Calculated properties

At the hybrid DFT (HSE06) level, a scandium-on-cadmium substitution in CdGeP2 chalcopyrite (sublattice concentration 1/8) (remark: doubtful: it includes the strain energy of another functional's geometry) shows a substitution energy of -0.8 eV.